Calculated properties

We ran DFT-r2SCAN on an O atom (of a hydroxyl; neighbours Ga at 2.06 Å (which has 5 O), Zn at 2.14 Å (5 O), In at 2.17 Å (6 O); H at 0.964 Å; 0.96 Å from the defect) at interstitial H (charge +1; as a hydroxyl; nearest metals Ga at 2.3 Å, In at 2.5 Å, Ga at 2.5 Å, Zn at 2.6 Å and Ga at 2.7 Å) in non-crystalline InGaZnO4 formed by cooling at 270 kelvin per picosecond (remark: not checked against measurements; a learned potential made the glass; without the cell's charged background, about 0.2 eV higher per unit of positive charge; with the core hole its sign may differ) and found that its initial-state O 1s core-level binding energy shift relative to the O average in the defect-free film is 1.12 eV and its initial-state O 1s core-level shift (CLS) from the same atom's binding energy in the pristine structure is 1.87 eV.